DFT results

β-trisilicon tetranitride, native silicon interstitial, net spin 1 μB at charge -3 and 0 μB at charge -4, in a metastable form at charge -3 by HSE06 (remark: an unsure charge correction; such values missed their lab check) => full width at half maximum of the emission band at 0 K for hole capture at charge -4 0.60 eV
amorphous InGaZnO4 (cooled at 3 K/ps), In atom (neighbours O at 2.00, 2.01, 2.20, 2.21 and 2.39 Å; nearest metal Zn at 3.08 Å; 3.88 Å from the defect) at an O vacancy (charge +2; the missing O was bonded to 2 Ga and 1 Zn; nearest metals Ga at 1.9 Å, Ga at 2.0 Å, Zn at 2.7 Å, Zn at 2.8 Å and Zn at 3.2 Å) by LAK ΔSCF on r²SCAN geometries (remark: not checked against measurements; a learned potential made the glass; without the cell's charged background, about 0.2 eV higher per unit of positive charge) => In 3d core-level shift (CLS) from the mean In binding energy in the pristine film 0.21 eV
pristine ruthenium (0001) substrate, surface Ru atom (bonded to 9 Ru, and to O and C of the adsorbate; level with the adsorbate-free surface's top heavy atom; one of 2 alike) beside intact adsorbed CO2, coverage 0.99 per nm² by RPBE ΔSCF on r²SCAN+rVV10 geometries => Ru 3d5/2 core-level binding energy (CLBE, Fermi-level reference, aligned to one measured peak) 279.88 eV, Ru 3d5/2 core-level shift with respect to the substrate line -0.11 eV
gas-phase DEA reaction TaF₄(OH) + e⁻ → TaF₃(OH) + F⁻ by r²SCAN-D4//ωB97X-D3(BJ) (remark: not checked against measurements) => Eth (thermochemical, 0 K) 2.83 eV
an isolated pair of neutral Cr and Rb atoms, lowest electronic state found, relative to the separate atoms by scalar-relativistic LDA (remark: not checked against measurements) => two-body interaction energy at 0.25 Å separation 9261.3 eV, two-body interaction energy at 0.3 Å separation 6101.8 eV, two-body interaction energy at 0.35 Å separation 4156.4 eV, two-body interaction energy at 0.4 Å separation 2839.3 eV, two-body interaction energy at 0.45 Å separation 2011.5 eV, two-body interaction energy at 0.5 Å separation 1475.1 eV
amorphous In-Ga-Zn oxide (In:Ga:Zn = 1:1:4), H atom (of a hydroxyl; nearest O at 0.984 and 1.90 Å; its O has Zn at 1.99 Å (which has 4 O), Zn at 2.04 Å (5 O), Zn at 2.14 Å (5 O)) at interstitial H (charge +1; as a hydroxyl; nearest metals Zn at 2.3 Å, Zn at 2.4 Å, Zn at 2.4 Å, Zn at 2.6 Å and Zn at 2.7 Å) by r²SCAN (remark: such values missed their lab check, which had only other elements; a learned potential made the glass; includes a lasting rearrangement of the glass) => ²H QCC (C_Q) 0.237 MHz, quadrupolar asymmetry parameter ηQ 0.06
gaseous RuFCl3⁻, quartet, anion of: trichlorofluororuthenium by ωB97M-V//ωB97X-D3(BJ) => ΔE_elec(sextet − quartet) 0.45 eV
W (wolfram) (space group Im3̄m, no. 229), V solute–vacancy exchange jump into a neighboring W site, 2.74 Å jump with fractional vector 0.5, 0.5, 0.5 by GGA-PBEsol (remark: not checked against measurements) => migration barrier 1.49 eV
clean TiN (100) facet, reaction [C6H6N]* + MoOF4 → F* + [C6H6N]MoOF3* at a full inhibitor layer of aniline (bound by aniline → C6H6N* + ½ H2; 4.5 per nm²), 1.78 nm² cell by optB88-vdW//r²SCAN+rVV10 (remark: not checked against measurements; other bonds change too) => reaction energy between isolated reactants and isolated products 0.41 eV
polar orthorhombic (Pca21) ZrO2 with Ti on 9.38% of the cation sites, stress-free, one quasi-random Zr29Ti3O64 cell by r²SCAN+rVV10 => mean static dielectric constant at fixed strain 29.2, static dielectric constant along the long a axis at fixed strain 22.7, εb at fixed strain (static) 31.1, static relative permittivity εr along the polar c-axis at constant strain 33.7
gas-phase ion-pair formation e⁻ + RhCp(CO)(NMe3) → Rh(CO)(NMe3)⁺ + Cp⁻ + e⁻ by B2GP-PLYP-D3(BJ)//ωB97X-D3(BJ) (remark: not checked against measurements; a ground state's spin is unsure) => Eth (thermochemical, 0 K) 8.17 eV
self-trapped holes (a peroxide at charge +2) in amorphous In-Ga-Zn oxide (In:Ga:Zn = 2:3:1), on atoms within a few Å of an O site at the top of the valence band, originally bonded to Ga at 1.80 Å, Ga at 1.90 Å, Ga at 2.01 Å by HSE06 (remark: a learned potential made the glass; not checked against measurements, and a related check on crystals missed; one site in one model) => (2+/0) transition level below the conduction band 2.01 eV, (2+/0) transition level above the valence band 0.46 eV